Simulation summary

With ωB97X-D3(BJ), we obtain for gaseous WCl5(SMe2)⁺ (singlet, cation of: pentachloro(dimethyl sulfide)tungsten) a largest Cl-W-S angle of 178 degrees.